SiClOH(ads) → OH(ads) + SiCl(ads) on Mo$_{5}$Si$_{3}$(110) with Si termination
functional: optB88-vdW//rev-vdW-DF2
remark: the same calculation in rev-vdW-DF2 missed its lab check
forward activation barrier from the adsorbed reactant: 0.94 eV

4H-SiC [P63mc], interstitial C next to interstitial C, 4H polytype, charge +2, Cs symmetry, atom: one of the defect's two C, with 2 C and 1 Si as neighbours
functional: r2SCAN
on-site force constant along the stiffest axis (all other atoms fixed): 100.8 eV/Å²
self-force constant along the middle principal axis with the rest of the lattice frozen: 23.5 eV/Å²
self-force constant along the softest principal axis with the rest of the lattice frozen: 6.21 eV/Å²

zinc-blende GaAs [F-43m], Sr on Ga's site, charge -1, Sr relaxed off the site, no free-carrier scattering, 1e20 defects/cm³
functional: r2SCAN + T-matrix and Boltzmann transport
remark: this method missed its lab check on dopants that give free carriers; the defect's scattering is probably a little low; rough, as an atom is too loosely held to be harmonic
lattice thermal conductivity (T = 300 K, boundary mean free path Λ$_{b}$ = 20 nm): 5.04 W/m-K
lattice thermal conductivity (T = 300 K, boundary mean free path Λ$_{b}$ = 100 nm): 8.72 W/m-K
lattice thermal conductivity (T = 300 K, boundary mean free path Λ$_{b}$ = 1000 nm): 12.2 W/m-K

borophosphosilicate glass with three B and two P to 14 Si (modelled as Si28B6P4O75), reaction B-O + HCl → B-Cl + H-O of one molecule with one B-O bond, at one 1.35 Å bond picked for a low product, with the attacked B bonded to 3 O, and the leaving O to 1 B and 1 Si at an angle of 134° to the bond, with the molecule beside it, before it reacts
functional: r2SCAN+rVV10
remark: the glass is a bond-switching model
d(B–O) between the attacked and leaving atoms: 1.35 Å
internuclear distance r between the attacked boron and the chlorine of the attacking molecule: 3.06 Å
separation between the incoming molecule's Cl and the transferred H: 1.30 Å
d(O_leaving–H_transferred): 3.59 Å

GaF$_{3}$(01$\bar{1}$2) with an extra GaF$_{3}$ formula unit, reaction Ga(acac)* + F* + Sn(acac)2(g) → Ga(acac)2* + SnF(acac)(g) at the added Ga atom (originally bonded to 6 F), periodic surface cell, 2.01 nm² in area
functional: RPBE//r2SCAN+rVV10
remark: not checked against measurements; a state may be metastable
reaction energy of ligand uptake: -1.20 eV

(3 3 1)-oriented NiSi$_{2}$ surface, fluorite structure, unreconstructed, terrace ending in a whole Si-Ni-Si layer, vicinal to (111), second lowest-energy edge termination in PBEsol at midway chemical potentials, whose least coordinated atom is Ni with 4 neighbours, with 1 fewer Si atom per period than the crystal and its terraces would have
functional: LDA on rescaled PBEsol geometries
remark: not checked against measurements
specific surface energy (chemical potentials midway between the pure elements' limits): 1.7 J/m2

hydroxylated monoclinic HfO2(001), with 7.6 bridging OH per nm², recoil ejection of OH from the surface, T = 0 K, supercell area 1.06 nm², one trajectory following a 7.952 eV outward normal recoil of the whole OH species, with its O atom 0.51 Å deeper than the topmost atom and 2 O–Hf bonds to the surface
functional: r2SCAN molecular dynamics
kinetic energy of OH along the surface normal at t = 56.94 fs: 1.64 eV

gas-phase dissociative ionization e⁻ + TiMeF → TiF⁺ + CH3 + 2 e⁻
functional: B2GP-PLYP-D3(BJ)//ωB97X-D3(BJ)
remark: not checked against measurements
thermochemical reaction threshold ΔE(0 K): 9.60 eV

monoclinic ZrO2 [P21/c], interstitial H next to interstitial H, charge +1, spin 1/2, about C1 symmetry, nucleus: Zr with 7 O at 2.04 to 2.32 Å, 4.0 Å from the atom with the most spin
functional: HSE06
remark: this charge is never the stable one
atomic spin population (Voronoi partitioning): 0.026 electrons
PAW-sphere s spin population of the atom: 0.002 electrons
d-projected spin magnetization within the atom's PAW sphere: 0.020 electrons

near-interface W_Ga plus F in an a-Al$_{2}$O$_{3}$/a-InGaZnO$_{4}$ stack, d$_{int}$ = 0.5 Å (in a-InGaZnO$_{4}$, from interface #1)
functional: HISS
remark: one site in one model; the glass itself may hold the carrier; includes a wider rearrangement of the stack; the same calculation in HSE06 missed its lab check
ε(+2/+1) − E$_{VBM}$, a-InGaZnO$_{4}$: 3.48 eV

wurtzite AlN co-doped with Mg (16.7% of cation sites) and Ta (8.33% of cation sites), ε = +1% (biaxial), (0001) film, Al$_{36}$Mg$_{8}$Ta$_{4}$N$_{48}$ SQS supercell, collective wurtzite-to-wurtzite inversion via the layered-hexagonal geometry
functional: r2SCAN+rVV10
remark: this method missed its lab check; real films switch at far lower fields
forward-switching intrinsic E$_{c}$, from the steepest gradient of the energy–polarization path: 25.1 MV/cm
intrinsic switching field from the maximum slope of the energy path, backward: 23.5 MV/cm

reaction SiClCH3* → CH3* + SiCl* on Ru/Si-terminated CsCl-type RuSi(110)
functional: rev-vdW-DF2
remark: not checked against measurements
surface reaction energy ΔE, each adsorbate in its own cell: 0.74 eV

the reaction Ta(CH3)3Cl2* + H* → Ta(CH3)3Cl* + HCl* on Si-terminated TaSi2(10-12)
functional: harmonic transition-state theory on RPBE//rev-vdW-DF2
log10 k$_{fwd}$ (s⁻¹ per site, unit coverages) at 200 °C: 1.6
log10 k$_{fwd}$ (s⁻¹ per site, unit coverages) at 300 °C: 3.7
log10 k$_{fwd}$ (s⁻¹ per site, unit coverages) at 400 °C: 5.2
common logarithm of the rate constant of the back reaction in s⁻¹ per site, at 300 °C and unit coverages: 4.3

amorphous InGaZnO4 of low density (5.53 g/cm³), Ga atom (bonded to 5 O at 1.83 to 2.19 Å), defect-free, quenched sample 2
functional: r2SCAN
remark: such values missed their lab check; a learned potential made the glass
C_Q (e²qQ/h) of ⁷¹Ga: 25.5 MHz
η$_{Q}$: 0.74

amorphous Al$_{2}$O$_{3}$ with 7.2 OH per 100 Å² of surface, pivalic acid adsorbed, 1.11 nm² surface unit cell, gas-phase pressure of 10 Pa
functional: transition-state theory on HSE06-D3(BJ)//r2SCAN+rVV10
remark: not checked against measurements; includes a surface proton's move; one patch of a glass that a learned potential made; the slab has a lower form
log₁₀ of the equilibrium fractional surface coverage of the undissociated molecule at 250 °C, reactions excluded: -0.2

the gas-phase ion-pair formation e⁻ + Ag(CNMe) → Ag⁺ + CNMe⁻ (as loosely held pieces) + e⁻, CNMe: methyl isocyanide
functional: r2SCAN-D4//ωB97X-D3(BJ)
remark: not checked against measurements
thermochemical reaction threshold ΔE(0 K): 8.35 eV

dried non-crystalline SiO$_{2}$ with strained, surface-exposed Si and free OH at an areal density of 1.4 nm⁻², F atom (bonded to Si of the surface; F-surface Si 1.57 Å) of reacted NF3 (split into FNO (with O from the slab, with no bond to the surface) and 2 × F (on Si)), coverage 0.69 × 10¹⁴ cm⁻²
functional: PBEsol ΔSCF on r2SCAN+rVV10 geometries
remark: not checked against measurements; one small patch, and a learned potential made the glass; the surface is metastable, as it has a lower form; other products may be lower
F 1s binding energy shift relative to F bonded to N in gas-phase NF$_{3}$: -2.42 eV

tetragonal TaRu, geometry optimized at the r²SCAN level
functional: HSE06
remark: the lattice has imaginary phonons at 295 K in one or more functionals
v$_{F}$ (Fermi-surface average): 6.87 ×10⁵ m/s

gas-phase DI channel e⁻ + MoOCl$_{2}$ → 2e⁻ + MoOCl⁺ + Cl
functional: ωB97M-V//ωB97X-D3(BJ)
remark: not checked against measurements
thermochemical reaction threshold ΔE(0 K): 12.66 eV

zinc blende AlP, F atom occupying a P lattice site (FP), charge state +2, off-center F, free-carrier scattering neglected
functional: r2SCAN + T-matrix and Boltzmann transport
remark: this method missed its lab check on dopants that give free carriers; the defect's scattering is probably a little low
lattice thermal conductivity κ$_{L}$ (300 K, 1e17 defects/cm³): 105 W/m-K
phononic thermal conductivity at 300 K with 1 × 10¹⁸ defects per cubic centimeter: 103 W/m-K
k$_{L}$ (300 K, defect conc. 1e19 cm⁻³): 84.8 W/m-K
lattice thermal conductivity (LTC) with 1 × 10^20 defects/cm^3 at T = 300 K: 40.9 W/m-K
lattice part of the thermal conductivity at 300 K with 1 × 10²¹ defects per cm³: 14.1 W/m-K

interstitial Cu in amorphous BN with sp²-hybridized bonding, E$_{F}$ = E$_{g}$/2 above the VBM
functional: PBEsol on r2SCAN geometries
remark: not checked against measurements; the glass is a bond-switching model; the guest binds to a flaw of the glass in some cells
equilibrium charge state: 1 e

NH$_{2}$O⁻-induced splitting of SiH$_{2}$(GeH$_{3}$)-GeH$_{3}$ (SiGe model cluster) at its Si–Ge bond under aqueous conditions, 3 added explicit waters, c(etchant) = 1 mol/L, along the associative path
functional: ωB97M-V/SMD//B3LYP-D4
remark: this method missed its lab check; ωB97M-V's barriers for Ge and SiGe are far above those from measured etch rates
ΔG‡ component at 25 °C from the electronic energy in vacuum: -65.8 kJ mol⁻¹
continuum solvation contribution to the Gibbs energy of activation at 25 °C: 66.5 kJ mol⁻¹
ΔZPVE term in ΔG‡ (25 °C): 3.5 kJ mol⁻¹
ΔH‡_thermal (25 °C, excl. ZPE): 3.4 kJ mol⁻¹
−TΔS‡ at 25 °C: 46.1 kJ mol⁻¹

the fcc Ir(111) / CsCl-type NiAl(110) junction, listed from the bottom up, matched at 13:7 surface cells, strained by up to 1.4%, close-packed rows parallel
functional: r2SCAN
remark: an idealized interface
d$_{int}$ between the lower Ir and the upper NiAl: 2.16 Å
smallest Ir–Al spacing between the lower Ir and the upper NiAl: 2.49 Å
smallest Ir–Ni spacing between the lower Ir and the upper NiAl: 2.54 Å

Me2O adsorbed on bare Cu(111), molecularly adsorbed at 1.14 per nm²
functional: r2SCAN+rVV10
shortest adsorbate–surface O–Cu distance: 2.21 Å
maximum adsorption-induced C–O bond length change: 0.018 Å